DFT results

| crystal | space group | case | theory | remark | computed E_gap [eV] |
|---|---|---|---|---|---|
| (100)-oriented BVS4 surface | I-4 | 10.1 Å film | PBEsol | doubtful: the gap is so narrow that the bands may be crossed or inverted | 0.1 |